1. Ba2InTaO6 [P4/mmm]: MACE-MPA-0 (machine-learned potential) B_0 136 GPa
2. cobalt monogermanide [F4̄3m, No. 216]: SevenNet-0 (machine-learned potential) B_0 110 GPa